DFT results

Calculations on SnSiGe2O8 [P-1] with PBEsol0 (remark: doubtful: it includes the strain energy of another functional's geometry) yield a mixing energy relative to SnGeO$_{4}$ and SiGeO$_{4}$ in the P21/c structure of -11.21 meV/atom.